Simulation summary

With DFT-PBE, we obtain for cubic yttrium oxide in Ia$\bar{3}$ an enthalpy of formation of -3.60 eV per atom. In experiments on it, the formation enthalpy is -1908.5 kJ/mol.
With r2SCAN+D3(BJ), we obtain for P substituting for Se (site 5 of 7) in ordered W$_{0.5}$Mo$_{0.5}$S$_{0.25}$Se$_{1.75}$ in Pm (substitution level 1/14) a cell parameter a of 5.692 Å, a b-axis length of 3.288 Å, a cell parameter along the c axis of 12.77 Å, an average distance from the dopant site to its 3 nearest neighbors of 2.390 Å and a volume change per atom of -1.379 %.